Relaxed structures from a DFT study of interstitial H near the interface of HfO2 on Si(001)

They can include metastable forms and reference structures, such as a clean host or a free molecule. Learned potentials proposed many of the starting structures, and made any amorphous part.

A periodic cell (H9Hf78O180Si208, charge +1), relaxed in HSE06:
475
Lattice="10.8885 10.8885 0 -10.8885 10.8885 0 -0.3885 -0.5417 31.6355" pbc="T T T"
O 6.54 9.6 -0.002
O 1.361 9.354 0.159
O 1.353 20.251 0.164
O 1.189 4.114 0.31
O 1.205 15.032 0.301
Si -3.232 8.388 0.387
Si 7.671 8.399 0.41
Si 0.183 10.473 0.398
Si -5.501 10.713 0.446
Si 0.196 21.387 0.412
Si 5.452 10.762 0.501
Si 2.429 3.073 0.611
Si 2.414 13.954 0.556
Si 0.017 5.203 0.689
Si 2.428 8.238 0.701
Si 5.861 15.843 0.738
Si -5.026 15.858 0.747
Si -0.006 16.073 0.665
Si 2.406 19.117 0.704
Si -3.425 14.067 0.769
Si 7.478 14.067 0.785
Si 1.258 1.312 1.724
Si -1.539 9.476 1.696
Si 9.366 9.488 1.707
Si 1.248 12.195 1.683
Si -4.176 6.794 1.893
Si 6.721 6.803 1.906
Si -6.941 9.503 1.89
Si 3.968 9.523 1.881
Si -4.333 12.221 1.865
Si 6.598 12.24 1.932
Si -1.565 14.916 1.944
Si 3.996 14.978 1.931
Si -1.557 4.045 1.951
Si 4.006 4.116 1.956
Si 1.183 6.761 1.988
Si 1.158 17.635 1.974
Si -2.851 10.864 3.122
Si -0.14 2.613 3.173
Si -5.587 8.12 3.235
Si 5.304 8.132 3.238
Si -0.241 8.155 3.211
Si -8.312 10.897 3.204
Si 2.571 10.906 3.183
Si 8.067 10.866 3.157
Si -0.142 13.487 3.155
Si -0.234 19.042 3.214
Si 2.615 5.45 3.298
Si -2.825 5.482 3.309
Si -5.65 13.542 3.303
Si 5.238 13.557 3.317
Si 2.61 16.326 3.272
Si -2.82 16.362 3.307
Si 1.216 4.021 4.547
Si -4.204 9.511 4.53
Si 1.176 9.526 4.522
Si 6.692 9.513 4.54
Si -1.514 12.189 4.549
Si 1.213 14.902 4.53
Si 1.178 20.407 4.535
Si 3.94 6.815 4.639
Si -6.995 12.206 4.647
Si 3.888 12.206 4.641
Si 9.391 12.196 4.574
Si -4.241 14.953 4.582
Si 6.647 14.963 4.591
Si 3.93 17.69 4.628
Si -1.489 6.81 4.665
Si -1.488 17.696 4.663
Si -0.114 5.401 5.937
Si 2.533 8.172 5.927
Si -5.577 10.84 5.926
Si -0.171 10.849 5.931
Si 5.309 10.845 5.924
Si 10.729 10.849 5.946
Si -2.867 13.574 5.911
Si 8.021 13.58 5.919
Si -0.111 16.284 5.929
Si 2.537 19.051 5.928
Si 2.542 2.697 5.969
Si 5.29 5.415 5.962
Si -2.887 8.171 5.955
Si 8.004 8.166 5.958
Si 2.537 13.585 5.963
Si 5.285 16.308 5.965
Si 1.184 1.331 7.303
Si -1.505 4.052 7.273
Si 3.918 4.057 7.319
Si -4.241 6.798 7.296
Si 1.218 6.775 7.308
Si 6.65 6.792 7.297
Si -6.961 9.497 7.276
Si -1.523 9.505 7.318
Si 3.926 9.501 7.276
Si 9.367 9.504 7.322
Si -4.232 12.217 7.289
Si 1.175 12.219 7.293
Si 6.654 12.219 7.29
Si -1.504 14.938 7.265
Si 3.914 14.944 7.316
Si 1.218 17.657 7.307
Si -2.863 5.427 8.616
Si -5.622 8.134 8.649
Si 5.265 8.132 8.645
Si -8.32 10.86 8.624
Si 2.562 10.863 8.619
Si -0.168 13.587 8.649
Si -2.86 16.311 8.614
Si -0.166 2.7 8.653
Si 2.569 5.42 8.689
Si -0.166 8.127 8.662
Si -2.887 10.862 8.677
Si 8 10.862 8.677
Si -5.599 13.571 8.658
Si 5.287 13.572 8.658
Si 2.568 16.306 8.689
Si -0.164 19.013 8.662
Si -1.519 1.351 10.013
Si 1.19 4.045 10.031
Si -4.222 4.081 9.97
Si -6.946 6.776 10.037
Si -1.524 6.755 10.018
Si 3.943 6.777 10.037
Si -9.666 9.498 9.984
Si -4.278 9.492 10.017
Si 1.221 9.5 9.983
Si 6.609 9.49 10.015
Si -6.989 12.209 10.004
Si -1.519 12.24 10.012
Si 3.895 12.209 10.002
Si 1.187 14.931 10.029
Si -4.22 14.968 9.97
Si -1.523 17.641 10.017
Si -0.126 -0.013 11.331
Si -2.867 2.749 11.342
Si 7.952 8.085 11.349
Si -0.126 10.877 11.331
Si -2.867 13.637 11.343
Si 2.55 2.671 11.386
Si -5.578 5.392 11.373
Si -0.16 5.408 11.401
Si 5.312 5.392 11.371
Si -8.321 8.149 11.363
Si -2.936 8.087 11.351
Si 2.567 8.149 11.362
Si 5.231 10.849 11.373
Si -5.655 10.851 11.377
Si 2.548 13.56 11.385
Si -0.161 16.295 11.4
Si -1.53 9.49 12.574
Si 9.358 9.488 12.573
Si -4.304 12.314 12.618
Si 6.583 12.313 12.614
Si 3.942 4.025 12.71
Si 1.248 6.766 12.716
Si 3.939 14.913 12.71
Si 1.246 17.653 12.715
Si 1.198 1.319 12.781
Si -1.519 4.058 12.784
Si -4.258 6.727 12.793
Si 6.631 6.726 12.792
Si -7.003 9.485 12.781
Si 3.885 9.484 12.78
Si 1.197 12.209 12.781
Si -1.52 14.945 12.785
Si -2.901 10.927 13.795
Si 7.986 10.925 13.792
Si -0.196 8.146 13.941
Si -0.198 19.031 13.942
Si 2.649 5.402 14.082
Si -5.667 8.079 14.127
Si 5.222 8.078 14.126
Si -5.617 13.58 14.122
Si 5.269 13.578 14.118
Si 2.645 16.29 14.081
Si -0.125 2.72 14.156
Si -2.89 5.368 14.191
Si -8.346 10.855 14.183
Si 2.542 10.856 14.181
Si -0.126 13.609 14.156
Si -2.891 16.256 14.193
Si -4.214 9.592 15.138
Si 6.673 9.592 15.135
Si -1.65 1.315 15.279
Si -1.648 12.205 15.282
Si -1.422 6.77 15.388
Si -9.772 9.414 15.41
Si 1.117 9.418 15.411
Si -1.424 17.656 15.391
Si 1.308 4.088 15.501
Si -6.927 12.191 15.548
Si 3.959 12.192 15.546
Si 1.303 14.979 15.502
Si -4.297 4.021 15.581
Si -6.968 6.714 15.612
Si 3.926 6.713 15.615
Si -4.296 14.911 15.586
Si -2.778 8.347 16.417
Si 8.104 8.343 16.416
Si -0.569 10.596 16.544
Si 10.318 10.592 16.54
Si 1.986 7.613 16.626
Si 1.982 18.498 16.63
Si 0.333 5.867 16.689
Si -5.339 10.874 16.736
Si 5.546 10.873 16.732
Si 0.326 16.752 16.699
Si -3.21 13.176 16.758
Si 7.675 13.175 16.753
Si 2.911 2.963 16.878
Si 2.906 13.852 16.875
Si 5.142 5.198 17.093
Si 5.137 16.085 17.083
O -1.718 9.488 17.19
O 9.169 9.484 17.187
O -3.903 7.658 17.324
O 6.979 7.659 17.325
O -4.253 11.995 17.302
O 6.63 11.996 17.297
O 4.03 4.013 17.559
O 4.027 14.903 17.554
H -2.516 2.826 17.945
O -0.304 0.412 18.005
H 2.181 8.04 18.029
O -5.891 9.905 17.96
O 4.997 9.904 17.956
O -0.308 11.309 18.009
H -2.514 13.715 17.951
H 2.184 18.928 18.031
O -0.032 5.426 18.199
O -0.043 16.306 18.206
O 2.35 2.32 18.274
O 2.344 13.217 18.274
O -5.162 5.756 18.507
O 5.728 5.753 18.521
Hf -4.925 8.006 19.011
Hf 5.97 7.998 19.023
Hf -1.678 10.239 19.293
Hf 9.218 10.221 19.287
Hf 0.984 1.393 19.436
O -3.19 8.991 19.407
O 7.71 8.971 19.412
Hf 0.98 12.29 19.44
O -9.225 10.297 19.534
O 1.663 10.303 19.533
O -6.992 7.899 19.572
O 3.9 7.897 19.566
Hf -7.22 10.005 19.701
Hf 3.667 10.003 19.694
O -0.325 2.839 19.759
O -0.33 13.728 19.78
Hf -0.782 4.861 19.935
O -2.313 6.158 19.852
O -2.818 11.788 19.895
O 8.065 11.768 19.869
O 4.306 11.956 19.94
O -2.323 17.035 19.86
O -6.573 11.956 19.951
O 5.949 13.903 20.027
Hf -0.788 15.745 19.951
O -4.936 13.902 20.058
Hf -6.966 14.062 20.199
Hf 3.919 14.067 20.184
O -0.798 8.76 20.299
O -0.79 19.634 20.299
Hf -4.078 4.964 20.423
O 2.468 4.569 20.481
O 2.467 15.464 20.478
Hf -4.074 15.845 20.453
O -2.401 3.778 20.6
O -5.42 9.737 20.628
O 5.475 9.736 20.613
O -4.385 7.125 20.715
O 6.505 7.125 20.741
O -2.399 14.666 20.651
O -0.417 0.381 20.759
O -0.41 11.274 20.766
Hf -4.656 11.788 20.786
Hf 6.224 11.797 20.759
O 2.072 12.877 21.048
O 4.8 15.953 21.038
O 2.068 1.98 21.051
O 4.797 5.067 21.05
Hf 3.32 6.624 21.117
Hf 3.326 17.51 21.128
Hf -2.526 7.847 21.152
Hf -2.519 18.734 21.168
Hf -1.7 2.019 21.325
Hf -1.692 12.903 21.376
O 0.323 5.274 21.53
Hf -10.051 9.575 21.458
Hf 0.841 9.589 21.46
O 0.323 16.172 21.535
O 1.497 7.651 21.558
O -7.964 10.078 21.627
O 2.932 10.084 21.622
O 1.502 18.535 21.581
O -3.299 9.916 21.89
O 7.6 9.877 21.898
O -3.59 12.83 22.206
O 7.309 12.831 22.157
O -6.885 13.791 22.24
O 4.027 13.783 22.22
Hf 1.644 3.812 22.27
O -6.479 7.668 22.321
O 4.397 7.675 22.315
Hf 1.649 14.706 22.266
O -1.763 6.364 22.417
O -1.775 17.239 22.433
O -0.249 2.814 22.529
O -3.996 4.961 22.473
O -0.231 13.72 22.549
O -4.016 15.822 22.511
O -5.672 11.38 22.649
O 5.244 11.374 22.633
Hf -5.209 9.116 22.747
Hf 5.679 9.112 22.738
Hf -7.715 11.763 22.727
Hf 3.197 11.777 22.715
O -0.72 8.746 22.843
O -0.73 19.621 22.843
O 3.018 5.457 22.92
O 3.027 16.323 22.929
Hf 0.142 6.773 22.978
Hf 0.139 17.654 22.996
O -3.49 7.968 23.224
Hf -5.907 15.437 23.213
Hf 5.014 15.419 23.203
O 7.39 7.96 23.259
O -9.844 10.628 23.257
O 1.067 10.642 23.263
O 9.177 11.649 23.41
O -1.651 11.661 23.384
O 2.004 2.253 23.664
Hf 8.594 9.737 23.717
Hf -2.287 9.777 23.688
O 2.032 13.155 23.661
Hf 0.17 1.47 24.037
O 0.856 5.05 24.048
Hf -3.064 6.016 24.009
Hf -3.079 16.9 24.027
Hf -4.16 12.389 24.101
Hf 0.207 12.383 24.075
Hf 6.797 12.381 24.072
O 0.851 15.941 24.06
O 1.621 7.746 24.321
O 1.626 18.612 24.347
O -4.238 10.37 24.421
O 6.643 10.361 24.435
O -5.003 14.134 24.445
O 5.994 14.13 24.35
O -5.157 5.986 24.513
O 5.702 5.992 24.529
O -7.603 10.631 24.481
O 3.316 10.658 24.471
O -0.962 6.648 24.832
O -5.928 8.586 24.75
O 4.955 8.575 24.756
O -0.973 17.547 24.847
Hf 2.604 6.031 24.924
Hf 2.609 16.866 24.94
O 3.611 4.261 25.08
O 3.68 15.132 25.096
Hf -9.236 9.565 25.244
Hf 1.652 9.609 25.212
O -2.361 15.31 25.226
O -2.343 4.431 25.251
O 0.174 2.842 25.499
O 0.23 13.756 25.537
O -5.793 12.214 25.609
O 5.149 12.24 25.603
O -2.057 9.643 25.686
O 8.833 9.607 25.711
Hf -0.37 4.812 25.756
O -3.243 7.066 25.819
O -10.168 11.298 25.77
O 0.744 11.316 25.782
O -2.937 12.417 25.763
O 7.989 12.41 25.78
Hf -0.386 15.7 25.769
Hf -6.118 10.263 25.887
Hf 4.811 10.281 25.86
O -3.256 17.919 25.867
Hf -5.216 7.255 26.091
Hf 5.659 7.259 26.119
Hf -6.502 13.913 26.355
Hf 4.38 13.876 26.414
O 1.374 5.699 26.503
O -7.234 6.821 26.484
O 3.637 6.805 26.521
Hf -1.483 7.816 26.522
O 1.408 16.542 26.545
Hf -1.488 18.662 26.573
O 0.324 8.762 26.678
O 3.064 9.475 26.729
O 0.333 19.62 26.717
O -7.841 9.481 26.774
Hf -3.054 3.272 26.868
O -4.909 4.135 26.905
Hf -3.09 14.185 26.865
O -4.965 15.074 26.921
O -4.674 9.19 27.045
O 6.21 9.188 27.055
Hf 0.495 1.78 27.274
Hf -2.886 10.767 27.3
Hf 8.018 10.757 27.325
Hf 0.479 12.718 27.348
O 2.506 13.574 27.345
O 2.444 2.729 27.356
O -1.015 3.422 27.412
O -1.115 14.28 27.363
O -1.019 6.061 27.536
O -0.988 16.886 27.517
O -1.048 0.497 27.856
O -6.394 11.197 27.949
O 4.496 11.198 27.939
O -1.07 11.385 27.853
O -3.79 12.599 28.035
Hf 2.281 6.588 28.103
O -4.777 6.716 28.111
O 7.158 12.603 28.069
Hf 2.334 17.539 28.108
O 6.072 6.745 28.153
O -1.999 8.911 28.191
O 8.923 8.911 28.225
O -9.44 11.103 28.522
O 1.427 11.085 28.539
O 3.664 5.279 28.741
Hf -0.089 9.719 28.676
Hf 3.096 9.891 28.693
O -3.067 15.228 28.742
O 3.686 16.162 28.68
Hf -0.059 20.605 28.691
O -3.035 4.355 28.751
Hf -7.756 9.909 28.791
O -6.194 13.828 28.775
O 4.728 13.829 28.752
Hf -5.073 4.876 28.879
O 1.626 8.396 28.923
Hf -5.026 15.783 28.904
Hf -0.956 4.721 29.021
O -9.245 8.448 28.975
Hf -0.785 15.517 29.029
O 1.171 5.161 29.061
O 0.532 13.86 29.085
Hf 2.588 3.579 29.179
O -6.495 8.445 29.248
Hf -4.514 8.472 29.173
Hf 6.359 8.495 29.214
O -3.954 10.44 29.172
O 6.953 10.443 29.168
Hf 2.5 14.491 29.165
O 1.215 16.243 29.182
O 0.452 2.758 29.265
O 4.398 8.547 29.346
Hf -5.248 12.035 29.281
Hf 5.639 12.04 29.282
H 0.377 2.135 29.993
O -3.384 7.371 30.492
O 7.49 7.374 30.515
O -0.659 10.218 30.514
O 10.282 10.307 30.527
O -6.422 10.867 30.668
O 2.767 13.319 30.749
O -5.476 4.818 30.803
O 4.597 11.001 30.765
O -8.15 13.283 30.78
O -5.508 15.71 30.816
O -1.044 5.16 30.943
H -3.618 13.192 30.921
H 7.297 13.168 30.947
O -1.094 15.992 30.922
H 2.668 7.003 31.176
H 2.669 17.903 31.182
O -4.78 9.023 31.59

A periodic cell (H9Hf78O180Si208, net moment 1 μB), relaxed in HSE06:
475
Lattice="10.8885 10.8885 0 -10.8885 10.8885 0 -0.3885 -0.5417 31.6355" pbc="T T T"
O 1.357 9.353 0.181
O 1.212 4.143 0.32
O 1.2 15.016 0.306
O 1.206 20.014 0.314
Si -3.228 8.388 0.396
Si 7.673 8.436 0.387
Si 0.185 10.477 0.406
Si -5.466 10.738 0.482
Si 5.393 10.741 0.456
Si 2.461 3.113 0.57
Si 2.422 13.954 0.553
Si -0.004 5.184 0.661
Si 2.415 8.223 0.708
Si 5.847 15.848 0.738
Si -5 15.878 0.738
Si -0.004 16.061 0.672
Si -3.414 14.069 0.778
Si 7.453 14.058 0.773
Si 2.434 19.014 0.751
Si 1.324 1.335 1.718
Si -1.536 9.475 1.703
Si 1.254 12.195 1.688
Si 9.29 9.472 1.795
Si -1.571 4.023 1.931
Si 4.029 4.137 1.942
Si -4.171 6.788 1.897
Si 6.748 6.823 1.904
Si -6.929 9.491 1.878
Si 3.953 9.508 1.887
Si -4.314 12.236 1.903
Si 6.551 12.225 1.895
Si 3.99 14.977 1.943
Si 1.155 6.747 1.975
Si -1.561 14.913 1.956
Si 1.164 17.578 2.027
Si -0.168 2.576 3.142
Si -2.84 10.86 3.14
Si -5.584 8.112 3.237
Si -0.243 8.149 3.214
Si 5.302 8.124 3.237
Si -8.287 10.89 3.2
Si 2.567 10.899 3.19
Si 7.993 10.855 3.177
Si -0.137 13.481 3.165
Si -0.225 19.042 3.212
Si 2.601 5.439 3.28
Si -2.824 5.463 3.305
Si 5.227 13.543 3.313
Si -5.647 13.562 3.309
Si 2.61 16.288 3.32
Si -2.809 16.371 3.312
Si 1.207 3.991 4.518
Si -4.202 9.503 4.535
Si 1.173 9.517 4.528
Si 1.182 20.411 4.529
Si 3.928 6.802 4.629
Si 6.65 9.503 4.574
Si -6.982 12.206 4.647
Si -1.506 12.184 4.562
Si 3.881 12.198 4.649
Si 9.363 12.177 4.564
Si 1.206 14.878 4.564
Si 6.642 14.949 4.587
Si -4.235 14.963 4.589
Si 3.933 17.684 4.636
Si -1.491 6.796 4.661
Si -1.48 17.7 4.673
Si -0.115 5.379 5.922
Si 2.532 8.163 5.927
Si -5.571 10.837 5.929
Si -0.169 10.84 5.941
Si 10.718 10.843 5.937
Si -2.865 13.574 5.914
Si 8.016 13.572 5.919
Si -0.115 16.279 5.944
Si 2.536 19.051 5.928
Si 2.536 2.687 5.96
Si 5.284 5.415 5.962
Si -2.887 8.157 5.956
Si 7.999 8.164 5.964
Si 5.284 10.839 5.952
Si 2.535 13.566 5.984
Si 5.287 16.298 5.968
Si 1.176 1.325 7.295
Si -1.507 4.044 7.27
Si 3.913 4.05 7.312
Si -4.242 6.788 7.299
Si 1.215 6.759 7.3
Si 6.644 6.789 7.301
Si -6.962 9.495 7.276
Si -1.525 9.494 7.32
Si 3.909 9.491 7.293
Si 9.365 9.5 7.324
Si -4.229 12.214 7.291
Si 1.173 12.204 7.311
Si 6.65 12.213 7.296
Si -1.507 14.933 7.276
Si 3.914 14.937 7.322
Si 1.219 17.656 7.311
Si -2.862 5.419 8.617
Si -5.623 8.129 8.648
Si -8.326 10.857 8.62
Si 2.553 10.851 8.639
Si -2.866 16.307 8.619
Si -0.168 2.694 8.651
Si 2.567 5.412 8.687
Si -0.167 8.114 8.66
Si 5.263 8.127 8.652
Si -2.886 10.856 8.679
Si 7.999 10.858 8.681
Si -5.603 13.566 8.655
Si -0.17 13.581 8.657
Si 5.286 13.567 8.665
Si 2.569 16.302 8.693
Si -0.166 19.009 8.664
Si -1.52 1.347 10.015
Si 1.187 4.039 10.031
Si -4.222 4.076 9.974
Si -1.525 6.748 10.02
Si -6.946 6.772 10.039
Si 3.94 6.768 10.039
Si -9.668 9.495 9.984
Si -4.28 9.487 10.017
Si 1.213 9.486 9.992
Si 6.607 9.486 10.019
Si -6.993 12.204 10.002
Si -1.521 12.233 10.017
Si 3.894 12.203 10.008
Si 1.187 14.927 10.033
Si -4.226 14.962 9.972
Si -1.527 17.637 10.019
Si -0.127 -0.017 11.332
Si -2.867 2.745 11.344
Si -0.13 10.869 11.337
Si -2.87 13.631 11.343
Si 2.548 2.666 11.386
Si -5.578 5.389 11.375
Si -0.161 5.402 11.402
Si 5.309 5.386 11.374
Si -8.323 8.146 11.363
Si -2.937 8.082 11.352
Si 2.565 8.141 11.366
Si 7.951 8.081 11.352
Si -5.657 10.846 11.375
Si 5.231 10.845 11.379
Si 2.547 13.556 11.389
Si -0.163 16.291 11.401
Si -1.534 9.484 12.58
Si 9.358 9.484 12.576
Si -4.306 12.309 12.617
Si 6.584 12.31 12.617
Si 3.939 4.02 12.711
Si 1.245 6.76 12.719
Si 3.939 14.911 12.711
Si 1.244 17.65 12.715
Si 1.198 1.315 12.782
Si -1.521 4.054 12.786
Si -4.259 6.724 12.795
Si 6.629 6.722 12.794
Si -7.004 9.48 12.781
Si 3.883 9.479 12.782
Si 1.196 12.203 12.783
Si -1.523 14.941 12.784
Si -2.903 10.923 13.797
Si 7.987 10.923 13.794
Si -0.197 8.142 13.946
Si -0.197 19.028 13.945
Si 2.647 5.398 14.082
Si -5.667 8.077 14.128
Si 5.221 8.075 14.127
Si -5.617 13.575 14.121
Si 5.271 13.577 14.12
Si 2.644 16.289 14.08
Si -0.126 2.716 14.155
Si -2.89 5.366 14.194
Si -8.346 10.85 14.184
Si 2.542 10.851 14.184
Si -0.127 13.605 14.155
Si -2.891 16.253 14.194
Si -4.214 9.589 15.14
Si 6.673 9.589 15.136
Si -1.648 1.312 15.281
Si -1.648 12.201 15.283
Si -1.423 6.767 15.394
Si -9.771 9.411 15.413
Si 1.116 9.415 15.416
Si -1.424 17.653 15.395
Si 1.305 4.086 15.499
Si -6.927 12.187 15.545
Si 3.96 12.19 15.543
Si 1.302 14.977 15.498
Si -4.297 4.021 15.584
Si -6.968 6.711 15.611
Si 3.923 6.71 15.613
Si -4.297 14.909 15.585
Si -2.78 8.344 16.422
Si 8.104 8.341 16.419
Si 10.319 10.589 16.543
Si 1.984 7.607 16.629
Si -0.57 10.593 16.55
Si 1.983 18.494 16.632
Si 0.33 5.86 16.695
Si -5.339 10.872 16.736
Si 5.547 10.873 16.731
Si 0.327 16.747 16.702
Si -3.209 13.176 16.757
Si 7.678 13.175 16.755
Si 2.908 2.958 16.87
Si 2.903 13.848 16.87
Si 5.138 5.196 17.09
Si 5.135 16.085 17.087
O -1.719 9.486 17.189
O 9.169 9.482 17.184
O -3.91 7.651 17.317
O 6.974 7.655 17.319
O -4.253 11.995 17.296
O 6.633 11.995 17.292
O 4.027 4.01 17.543
O 4.022 14.901 17.54
H -2.513 2.824 17.946
O 4.995 9.904 17.949
H -2.513 13.715 17.949
O -0.305 0.41 18.005
H 2.185 8.032 18.031
O -5.888 9.902 17.955
O -0.311 11.307 18.011
H 2.19 18.922 18.033
O -0.036 5.415 18.201
O -0.04 16.299 18.207
O 2.338 2.313 18.256
O 2.33 13.205 18.254
O -5.171 5.755 18.51
O 5.721 5.752 18.514
Hf -4.919 8 19.019
Hf 5.968 7.997 19.024
Hf -1.677 10.239 19.301
Hf 9.217 10.229 19.293
Hf 0.986 1.4 19.441
O -3.182 8.982 19.397
O 7.711 8.974 19.402
Hf 0.986 12.291 19.447
O -9.215 10.303 19.532
O 1.668 10.306 19.528
O -6.982 7.905 19.573
O 3.902 7.901 19.562
Hf -7.208 10.012 19.706
Hf 3.672 10.009 19.696
O -0.328 2.838 19.763
O -2.319 6.148 19.845
O -0.326 13.728 19.781
Hf -0.786 4.859 19.948
O -2.817 11.791 19.895
O 8.07 11.777 19.877
O -6.562 11.962 19.939
O 4.32 11.96 19.933
O -2.322 17.03 19.85
O 5.96 13.907 20.039
Hf -0.785 15.744 19.959
O -4.924 13.905 20.054
Hf -6.957 14.065 20.211
Hf 3.933 14.069 20.216
O -0.791 8.758 20.296
O -0.789 19.639 20.299
Hf -4.067 4.96 20.446
O 2.476 4.571 20.475
O 2.477 15.462 20.487
Hf -4.067 15.841 20.457
O -2.393 3.776 20.636
O -5.403 9.744 20.626
O 5.481 9.735 20.61
O -4.379 7.123 20.723
O 6.509 7.12 20.732
O -2.39 14.664 20.662
O -0.411 0.382 20.755
O -0.407 11.274 20.766
Hf -4.652 11.795 20.791
Hf 6.233 11.79 20.77
O 2.077 1.985 21.045
O 4.804 5.067 21.052
Hf 3.326 6.627 21.123
O 2.083 12.878 21.051
O 4.808 15.958 21.053
Hf 3.339 17.524 21.14
Hf -2.521 7.857 21.161
Hf -2.519 18.738 21.162
Hf -1.689 2.011 21.359
Hf -1.685 12.897 21.387
O 0.332 5.287 21.524
Hf -10.037 9.587 21.458
Hf 0.846 9.588 21.464
O 0.333 16.176 21.535
O 1.51 7.655 21.56
O -7.946 10.075 21.623
O 2.936 10.083 21.619
O 1.512 18.542 21.572
O -3.263 9.894 21.876
O 7.606 9.891 21.883
O -3.581 12.82 22.215
O 7.305 12.827 22.179
O -6.87 13.784 22.235
O 4.037 13.783 22.241
Hf 1.647 3.822 22.268
O -6.47 7.686 22.333
O 4.409 7.681 22.312
Hf 1.652 14.715 22.278
O -1.759 6.367 22.411
O -1.763 17.25 22.416
O -0.236 2.833 22.532
O -3.996 4.95 22.494
O -4.006 15.812 22.509
O 5.231 11.366 22.635
O -0.225 13.724 22.553
Hf 5.689 9.118 22.746
O -5.668 11.368 22.654
Hf -7.717 11.759 22.738
Hf 3.184 11.765 22.73
O -0.699 8.748 22.837
Hf -5.192 9.133 22.765
O -0.706 19.639 22.845
O 3.019 5.459 22.917
O 3.03 16.342 22.929
Hf 0.148 6.78 22.982
Hf 0.149 17.669 22.992
O -3.477 7.973 23.235
O 7.406 7.968 23.24
O -9.802 10.672 23.227
Hf -5.906 15.434 23.219
Hf 5.007 15.438 23.222
O 1.08 10.658 23.254
O -1.634 11.656 23.38
O 9.228 11.656 23.373
O 2.023 2.274 23.662
Hf -2.266 9.772 23.704
Hf 8.61 9.765 23.701
O 2.035 13.161 23.667
O 0.854 5.063 24.046
Hf -3.058 6.027 24.013
Hf -3.065 16.898 24.012
Hf 0.196 1.491 24.062
Hf -4.14 12.376 24.12
Hf 0.212 12.383 24.084
Hf 6.755 12.392 24.087
O 0.86 15.952 24.056
O 1.623 7.75 24.33
O 1.63 18.635 24.337
O -4.188 10.362 24.395
O 6.663 10.371 24.422
O -5.019 14.109 24.431
O 5.959 14.148 24.409
O -5.157 6.012 24.51
O 5.722 5.997 24.51
O 3.305 10.641 24.479
O -7.594 10.66 24.507
O 4.968 8.593 24.749
O -0.961 6.667 24.83
O -5.916 8.617 24.775
O -0.97 17.546 24.832
Hf 2.596 6.018 24.935
Hf 2.608 16.901 24.943
O 3.642 4.279 25.069
O 3.662 15.157 25.084
O -2.348 4.436 25.21
O -2.348 15.31 25.217
Hf -9.228 9.594 25.262
Hf 1.657 9.597 25.25
O 0.239 2.873 25.515
O 0.249 13.761 25.541
O 5.117 12.234 25.591
O -2.022 9.624 25.697
O 8.844 9.612 25.688
O -5.736 12.193 25.67
O 7.975 12.421 25.744
Hf -0.381 4.816 25.756
O -3.235 7.056 25.843
O -10.199 11.289 25.754
O 0.739 11.309 25.788
O -2.901 12.421 25.758
Hf -0.375 15.702 25.766
O -3.254 17.923 25.838
Hf 4.786 10.282 25.88
Hf -6.157 10.264 25.958
Hf -5.207 7.267 26.103
Hf 5.662 7.26 26.099
Hf -6.479 13.917 26.356
Hf 4.388 13.907 26.392
O 1.401 5.675 26.534
O -7.23 6.845 26.484
O 3.648 6.839 26.485
O 1.408 16.569 26.541
Hf -1.47 7.785 26.561
Hf -1.508 18.652 26.551
O 0.353 8.729 26.721
O 0.328 19.59 26.694
Hf -3.087 3.305 26.849
O -7.87 9.505 26.811
O 3.06 9.499 26.77
O -4.946 4.203 26.902
Hf -3.071 14.186 26.874
O -4.931 15.087 26.897
O 6.22 9.198 27.04
O -4.667 9.201 27.06
Hf 0.495 1.844 27.327
O 2.531 2.719 27.314
O -1.106 3.407 27.343
Hf -2.863 10.761 27.309
Hf 8.001 10.776 27.282
O 2.521 13.603 27.342
Hf 0.498 12.729 27.36
O -1.093 14.294 27.364
O -0.987 6.006 27.508
O -0.997 16.891 27.507
O -1.084 0.528 27.824
O 4.504 11.215 27.939
O -1.05 11.396 27.86
O -6.412 11.182 28.008
O -3.755 12.593 28.03
O 7.1 12.605 28.006
O -4.789 6.749 28.128
Hf 2.323 6.658 28.108
O 6.111 6.744 28.123
Hf 2.337 17.569 28.109
O -1.967 8.917 28.204
O 8.897 8.921 28.187
O -9.459 11.13 28.423
O 1.447 11.116 28.546
Hf -0.068 20.625 28.557
O -3.058 4.335 28.735
O 3.681 5.294 28.685
Hf -0.06 9.734 28.683
O -3.057 15.224 28.747
O 3.681 16.193 28.689
Hf 3.13 9.931 28.776
O -6.138 13.843 28.761
O 4.738 13.85 28.764
Hf -5.032 4.895 28.89
Hf -7.803 9.966 28.914
Hf -5.033 15.779 28.887
Hf -0.788 4.63 29.013
O -9.255 8.469 28.977
O 1.658 8.46 28.976
Hf -0.777 15.531 29.03
O 0.547 2.978 29.065
Hf 2.524 3.615 29.14
O 0.548 13.878 29.089
O 1.21 5.358 29.175
Hf -4.537 8.498 29.189
Hf 6.383 8.499 29.171
O -3.929 10.447 29.175
O 6.95 10.462 29.163
Hf 2.52 14.52 29.161
O 1.211 16.266 29.176
O -6.511 8.496 29.295
O 4.412 8.498 29.279
Hf -5.23 12.058 29.279
Hf 5.643 12.061 29.271
O -3.406 7.377 30.5
O 7.516 7.409 30.502
O -0.645 10.233 30.524
O -0.461 21.122 30.454
O -6.34 10.933 30.72
O 4.491 10.917 30.689
O -5.505 4.832 30.813
O -8.105 13.342 30.751
O 2.785 13.338 30.753
O -5.483 15.741 30.813
O -1.089 5.093 30.918
H -8.86 10.443 30.905
H -3.585 13.178 30.941
H 7.269 13.165 30.933
O -1.088 15.988 30.934
H 2.673 7.002 31.188
H 2.699 17.825 31.215
O -4.757 9.042 31.63
O 6.124 9.06 31.612
Si -10.226 10.154 31.579
